Computed values

| Compound | Symmetry | System | Method | Remark | Result |
|---|---|---|---|---|---|
| ZrTa₂C | Cmmm | (110) face, terminated by a half layer of Zr over Ta | DFT (r2SCAN) | - | change in distance of the outermost Zr atoms from the slab midplane on relaxation -0.24 Å |
| Mn₂CoAl₂B₂ | Cmmm | (001) face, terminated by Al₂B₂ over Mn₂Co and, on the other side, terminated by Mn₂Co over Al₂B₂ | DFT (r2SCAN) | - | mean surface excess energy per unit area 2.63 J m⁻²; average tensile surface stress (τ11 + τ22)/2 1.8 N/m |
| Sr3Ga3SbSi2O14 | P321 | N on O's site, site 6g at 0.09 0.22 0.77 | r²SCAN with HSE06 band edges | - | PL FWHM (300 K, electron capture, initial charge 0) 0.73 eV |
| Sr₃BN₃ | P4/mmm | Hᵢ defect | hybrid DFT (HSE06) | - | donor ionization energy (+/0) 0.01 eV |
| Sr₆Mg₂₃ | Fm3̄m | (100) face, terminated by a half layer of Mg over 4 Mg and Sr | DFT (r2SCAN) | - | vacuum work function 3.52 eV |
| MgCdZn₂O₄ | I4̄2m | (001) face, terminated by a half layer of Zn over 2 O | DFT (r2SCAN) | - | change in distance of the outermost Zn atoms from the slab midplane on relaxation -0.59 Å |
| CaMgGe₂O₆ | C2/c | N_O defect, site 8f at 0.14 0.03 0.01, in the growth that favours it most | r²SCAN with HSE06 band edges | - | defect formation energy of the +3 charge state for EF at the valence band edge -0.18 eV; defect formation energy of the +2 charge state for EF at the valence band edge 0.71 eV; defect formation energy of the +1 charge state for EF at the valence band edge 1.17 eV; defect formation energy of the 0 charge state for EF at the valence band edge 2.78 eV; defect formation energy of the -1 charge state for EF at the valence band edge 4.89 eV |
| ordered Ga₀.₂₅Al₀.₇₅N | P4̄3m | Ga_Al defect, in the growth that favours it most | r²SCAN with HSE06 band edges | - | energy of defect formation with the Fermi level at the gap centre 0.05 eV |
| BaGe₂P₂ | P4₂mc | self-trapped electron polaron | DFT (r2SCAN) | no self-trapped carrier was found | stabilisation energy of the self-trapped state 0.00 eV |
| La2Ti2O7 | P21 | interstitial H, in the growth that favours it most | r²SCAN with HSE06 band edges | further charges may be stable | energy of defect formation with the Fermi level at the gap centre 0.02 eV |
| monoclinic ZrO₂ | - | V_Zr defect | hybrid DFT (HSE06) | the host may rearrange around v_Zr(-1); v_Zr can rearrange into a lower defect | transition level (-/4-) above Ev 2.02 eV; transition level (-/4-) below Ec 3.19 eV |
| SnTeSe | C2/m | - | r²SCAN+rVV10 | - | dNN(Sn–Se) 2.71 Å; dNN(Sn–Te) 2.93 Å |